First-principles data

the reaction Rh(C2H4)2Cp(g) + 25/2 N2O(g) → Rh(s) + 2 C2H4(g) + 5 CO2(g) + 25/2 N2(g) + 5/2 H2O(g) by ωB97M-V with measured sublimation enthalpies (remark: this method missed its lab check) → reaction enthalpy ΔH at T = 298 K -39.31 eV
polar orthorhombic ZrO₂ (space group 29) with a cation-site Ce fraction of 12.5%, stress-free, one quasi-random Zr28Ce4O64 cell, single domain, axis 1 the long one and 3 along the polarization as counted from fluorite by hybrid DFT (HSE06) (remark: not checked against measurements) → C44 83 GPa, C55 70 GPa, C66 106 GPa
cyclo[C(CH₂CH₃)CH₂CH₂CH₂CH]_ads → cyclo[C(CH₂CH₃)CH₂CH₂CHCH]_ads + H_ads at the Al/Co-terminated CoAl(110) surface by harmonic transition-state theory on RPBE//rev-vdW-DF2 → log10 of the reverse rate constant in s⁻¹ at 300 °C, per site at unit coverages 6.7, log10 of the reaction probability per incident gas molecule at 300 °C -11.6
beta-Si₃N₄, Mn-for-Si substitution, charge +1, spin 1, about Cs symmetry, nucleus: N with 1 Mn at 1.74 Å and 2 Si at 1.78 Å, 1.74 Å from the atom with the most spin by DD-PBE0 on HSE06 geometries → ¹⁴N Fermi contact hyperfine constant -6.56 MHz, ¹⁴N anisotropic hyperfine constant b (A∥ = a + 2b) 1.79 MHz, e²Qq/h (¹⁴N) 1.05 MHz, ∫(ρ↑ − ρ↓) dV over the atom's Voronoi cell -0.120 electrons
H_i near the SiO₂/Si-strained Si₀.₇₅Ge₀.₂₅(001) interface, 5.6 Å into the amorphous SiO2 from interface 1, bonded to 1 O at charge +1, bonded to 1 Si at charge -1 by TASK (remark: one site in one model; shallow levels aren't counted; its depth differs with its charge) → thermodynamically stable charge state for E_F at the Si₀.₇₅Ge₀.₂₅ valence band maximum 1 e, q (E_F at Si₀.₇₅Ge₀.₂₅ CBM) -1 e
tetragonal (P42/nmc) phase of Hf₀.₂₅Zr₀.₇₅O₂ doped with Sc on 6.25% of cation sites, with 1.56% of the O sites vacant for charge compensation, stress-free, one quasi-random Zr23Hf7Sc2O63 cell by r2SCAN+rVV10 → effective CN of Sc 6.4, average bond length l_av of Sc 2.151 Å, effective CN of Zr 6.8, average bond length l_av of Zr 2.159 Å, effective CN of Hf 6.6, average bond length l_av of Hf 2.136 Å
COOH adsorbed on Ru(10-15) by rev-vdW-DF2 → sum of net atomic Bader charges over the adsorbate -0.40 e, ΔΦ_ads at an area of 1.35 nm² per adsorbate 0.17 eV, harmonic ν_max of the adsorbate 3586 cm-1
Pt (Fm3̄m), shear displacement of 1/6[112̄] across the (111) slip plane, under 3% tensile strain along the plane's normal, counting the work against that constant stress by RPBE on r2SCAN geometries (remark: not checked against measurements) → γ-surface energy at the full slip vector, atoms relaxed only perpendicular to the slip plane 196 mJ/m²
α-cristobalite SiO2(101) with 4.9 NH2 per nm², band of the Si-N stretch of NH2 bonded to Si (mixed with the motion of the slab's own bonds; 7 modes per cell), 1.6 nm² cell by DFT-PBEsol (remark: one of several forms of this termination) → average length of the stretching bonds 1.718 Å
scission of the B–O bond in the borosilicate glass model cluster B(OH)F-OSi(OH)₃ by aqueous HF₂⁻, 3 further explicit waters, etchant at 1 mol/L, associative path by ωB97M-V/C-PCM//B3LYP-D4 (remark: this method missed its lab check) → ΔG‡ at 25 °C (maximum rise in G from the reactants or any prior minimum) 53.5 kJ/mol, log10 of the reaction rate per bond in 1/s from the Eyring equation at 25 °C with 1 M etchant 3.4
gaseous Nb(C2H5)Cl4 by ωB97X-D3(BJ) → electric dipole magnitude 2.01 D
the second transition state in the aqueous cleavage of the Si-O bond of SiF3-OSiH3 (a cluster model of SiO2) by water (helped by F⁻), 3 further explicit waters, etchant at 1 mol/L, associative path; at this point: Si-O forms by B3LYP-D4/C-PCM → Si(central)–O(leaving) bond length 1.646 Å, magnitude of the imaginary frequency ν‡ 93 cm-1, Si···O distance for the bond being formed 2.963 Å, angle between the incoming and leaving groups at the reaction center 177 deg
reaction AlH2(acac)* → AlH(acac)* + H* on Al/Ni-terminated NiAl(110), acac: acetylacetonate by rev-vdW-DF2 → aluminum-hydrogen distance in the activated complex (bond being broken) 2.29 Å, magnitude of the TS imaginary frequency with the slab atoms held fixed 255 cm-1, q_ads(TS), net Bader charge 0.35 e, zero-point energy contribution to the forward activation barrier -0.05 eV
cubic BAs (F4̄3m), Sb-for-B substitution, charge +1, 1 unpaired electron, no free-carrier scattering, 1e20 defects/cm³ by r2SCAN + T-matrix and Boltzmann transport (remark: this method missed its lab check on dopants that give free carriers; leaves out scattering by the defect's spin or reorientation) → LTC at room temperature with the defect modelled solely by its mass difference ΔM 143 W/(m·K), lattice thermal conductivity at room temperature with defect scattering from force-constant changes only 133 W/(m·K)
amorphous fluorinated silicon oxide (SiOF) with 7 at.% fluorine (simulation cell Si₃₆F₈O₆₈), reaction Si-O + NH3 → Si-NH2 + H-O of one molecule with one Si-O bond, at one 1.63 Å bond picked for a low transition state and for a low product, with the attacked Si bonded to 4 O, and the leaving O to 2 Si at an angle of 123° to the bond, in the product by r2SCAN+rVV10 (remark: the glass is a bond-switching model) → d(Si–O) between the attacked and leaving atoms 3.21 Å, r(Si_attacked–N_molecule) 1.72 Å, distance between the attacking molecule's nitrogen and the transferring hydrogen 1.70 Å, interatomic distance between the departing O and the migrating H 1.00 Å
monoclinic Ga₂O₃, Ga vacancy, on the Ga site with 4 O neighbours at a mean 1.84 Å, net spin 2 μB at charge -1 and 1 μB at charge -2, in a metastable form at charge -1 by DFT (r2SCAN) (remark: one charge is never the lowest (negative U); from an extrapolated curve; such values missed their lab check) → E_rel (q = -1, from the q = -2 geometry) 0.61 eV, Huang-Rhys parameter for charge state -1, from the relaxed geometry of charge state -2 14
aqueous conversion of [Zn(C2H3O2)2(H2O)4] (octahedral, singlet, ligand bound by 2 carboxyl O) to [Zn(C2H3O2)2(H2O)2] (octahedral, singlet, ligand bound by 4 carboxyl O), balanced by liquid water; ligand, in any protonation state: acetate by PBE0-D3(BJ)/SMD//B3LYP-D4 with no outer waters (remark: not checked against measurements) → standard Gibbs free energy change at 25 °C -6.9 kJ/mol
gaseous HiPr-fmd, name: N,N'-diisopropylformamidine by r2SCAN-D4//ωB97X-D3(BJ) → IP_ad 7.61 eV
gas-phase dissociative electron attachment e⁻ + SMe → CH3⁻ + S, parent molecule: methanethiyl radical by PBE0-D3(BJ)//ωB97X-D3(BJ) (remark: not checked against measurements) → thermochemical threshold E_th(0 K) 3.24 eV
clean Si(100)-p(2×2) with buckled dimers, O atom (bonded to C; one of 4 alike) of intact adsorbed Cr(CO)6, coverage 0.85 per nm² by PBEsol ΔSCF on r2SCAN+rVV10 geometries (remark: not checked against measurements; less sure, as electrons probably drifted into a level that the hole pulls down) → E_B(O 1s) − E_B(O 1s, O bonded to C in Cr(CO)₆ gas) -1.38 eV
gas-phase dissociative electron attachment e⁻ + GeH3Et → GeH3 + C2H5⁻ by CCSD(T)//ωB97X-D3(BJ) (remark: not checked against measurements) → thermochemical threshold E_th(0 K) 3.41 eV
vacant O site near the boundary between SiO₂ and GaN(11̄00), 3.5 Å into the amorphous SiO2 from interface 2, at a site bonded to 2 Si by DFT (r2SCAN) (remark: one site in one model; the same calculation in HSE06 missed its lab check) → Hubbard U of the defect level, U_eff, with q = +1 as the middle charge state -0.95 eV
isolated system of one neutral aluminum atom and one neutral yttrium atom, lowest electronic state found, the interaction energy over the bare nuclei's repulsion by scalar-relativistic r2SCAN (remark: not checked against measurements) → screening function of the repulsive pair potential at 1.1 Å 0.0110, screening function of the repulsive pair potential at 1.2 Å 0.00813, screening function of the repulsive pair potential at 1.3 Å 0.00587, screening function of the repulsive pair potential at 1.4 Å 0.00421, screening function of the repulsive pair potential at 1.5 Å 0.00302, screening function of the repulsive pair potential at 1.6 Å 0.00216
the aqueous equilibrium [InCl(H2O)5]²⁺ + Cl⁻ ⇌ [InCl2(H2O)4]⁺ + H2O by ωB97M-V/SMD//B3LYP-D4 with 12 explicit outer waters plus a DLPNO-CCSD(T) correction found without them (remark: the same calculation in ωB97M-V/SMD missed its lab check; the method's mean absolute error on like measurements is 2.3 log units) → log K for binding at 25 °C 6.3
amorphous In-Ga-Zn oxide (In:Ga:Zn = 3:1:2), In atom (bonded to 6 O; 3.58 Å from the defect) at an O vacancy holding two H (charge +2; as one H on metal and a hydroxyl; the missing O was bonded to 1 In, 1 Ga and 2 Zn; nearest metals Zn at 1.7 Å, Ga at 2.0 Å, Zn at 2.1 Å, In at 3.0 Å and Ga at 3.4 Å) by DFT (r2SCAN) (remark: not checked against measurements; a learned potential made the glass; includes a lasting rearrangement of the glass; without the cell's charged background, about 0.2 eV higher per unit of positive charge; with the core hole its sign may differ) → In 1s binding energy shift in the initial-state approximation, relative to the In mean in the pristine film -0.16 eV, initial-state contribution to the In 1s binding energy shift, referenced to the same atom with no defect present -0.06 eV
gaseous MoCl⁻, septet, anion of: molybdenum monochloride by B2GP-PLYP-D3(BJ)//ωB97X-D3(BJ) (remark: the quintet is spin-contaminated, so the true gap may differ much; a ground state's spin is unsure) → spin-state electronic energy gap (quintet minus septet) 0.18 eV
W (Im3̄m), in compression along [111], other stresses relaxed by DFT (r2SCAN) → ε_trans along [11̄0] at ε_axial = −12% 3.5 %, ε_trans along [11̄0] at ε_axial = −14% 4.1 %, ε_trans along [11̄0] at ε_axial = −16% 4.8 %
interstitial N at the coincidence interface of C54 TiSi2(001) with Ta-terminated WC-type TaN(0001), one solute atom per 1.38 nm², matched at 7:19 surface cells, rotated by 4.2°, TaN strained by -1.2% and -1.8%, with a the shortest axis and c the longest by DFT (r2SCAN) (remark: this method missed its lab check; an idealized interface, with no sites tried inside the TaN; the host has moments that may be an artifact; the conductor would break within itself first) → ΔW_sep per solute atom (Rice-Wang), solute on the TaN fracture surface, negative for embrittlement -1.06 eV, change in interfacial work of separation ΔW_sep per area, solute on the TaN side after fracture -0.12 J/m²
IrCl(CO)₂(ads) on IrAl(110) with Al/Ir termination by rev-vdW-DF2 → sum of net atomic Bader charges over the adsorbate -1.02 e, ΔΦ_ads at an area of 1.02 nm² per adsorbate 0.24 eV, harmonic ν_max of the adsorbate 2020 cm-1
monoclinic (P21/c) Hf0.5Zr0.5O2 with Al on 12.5% of the cation sites and compensating vacancies on 3.12% of the O sites, clamped to the polar phase's (001) plane at +2% biaxial strain, in its own lowest orientation, one quasi-random Hf14Zr14Al4O62 cell by r2SCAN+rVV10 → effective CN of O 3.2, average bond length l_av of O 2.087 Å
2H-MoSe₂, Ga-for-Mo substitution by DD-RSH-CAM (remark: this method missed its lab check on levels) → ZPL energy for electron capture by the 0 charge state 0.86 eV, Franck–Condon relaxation energy on electron trapping by the 0 charge state 0.04 eV, PL band maximum ħω_max for radiative capture of a CBM electron in charge state 0 0.82 eV, photoluminescence linewidth at room temperature for recombination of a conduction-band electron with the defect in charge state 0 0.10 eV
P21/c Hf₀.₅Zr₀.₅O₂ with 6.25% of the cations replaced by Ce, clamped to the polar phase's (111) plane at -1% biaxial strain, in its own lowest orientation, one quasi-random Hf15Zr15Ce2O64 cell by HSE06 on r2SCAN+rVV10 geometries (remark: not checked against measurements; the monoclinic phase is strongly distorted) → calculated energy gap (counting any defect levels) 4.15 eV